Simulation summary

| Crystal | Symmetry | Case | Functional | Remark | c-axis resistivity–mean free path product [10⁻¹⁶ Ω m²] |
|---|---|---|---|---|---|
| YTi2N3 | P-3m1 | - | r²SCAN | - | 17.49 |
| Al₂NiAuTi₂ | P6̄m2 | - | r²SCAN | - | 4.333 |
| Zn₃Pd₂Mg | P6/mmm | - | r²SCAN | - | 7.839 |
| Cu₃CdY₂ | P4mm | - | r²SCAN | - | 40.05 |
| Ti₂Ge | P4/nmm | - | PBEsol | - | 27.03 |
| CuRhHf₄ | P4/mmm | - | r²SCAN | - | 28.83 |
| TaPd2P2 | P-3m1 | on the lattice of ZrPd2P2 | PBEsol | - | 10.78 |
| SnRh₂Ba | R3̄m | - | PBEsol | doubtful | 94.20 |